an O vacancy near the interface of amorphous Al2O3 on amorphous In3GaZn2O8, 2.8 Å into the amorphous In3GaZn2O8 from interface 2, at a site bonded to 1 Ga + 1 In + 1 Zn
functional: HISS
remark: one site in one model; a metastable level in HSE06; the glass itself may hold the carrier; includes a wider rearrangement of the stack; not converged with the cell's size; the same calculation in HSE06 missed its lab check
E_t − E_v (+1/0), a-In3GaZn2O8: 2.72 eV